compound  space group  functional  result
Rb6AuH3Cl2  C2/m  r2SCAN+rVV10 shifted to the HSE06 gap  lowest photon energy with direct absorption coefficient α_dir ≥ 1 μm⁻¹ 3.53 eV; calculated absorption edge offset above E_g 0.01 eV; lowest photon energy with direct absorption coefficient α_dir ≥ 10 μm⁻¹ 3.79 eV; absorption coefficient at 589 nm from direct transitions 0.00 per μm; photovoltaic efficiency limit of a 0.5 μm film from direct optical transitions 1.1 %
rhombohedral Ba2Pd6AlP  #166  DFT (r2SCAN)  real part of the relative permittivity at 633 nm 2.9; imaginary dielectric function ε_2(633 nm) 16
cubic Cs4PbNp3O12  #229  r2SCAN+U  modulus of the Np atomic spin moment with SO coupling 0.91 Bohr magnetons
rhombohedral Ag6NiF8  #148  hybrid DFT (HSE06)  calculated E_g^dir 2.15 eV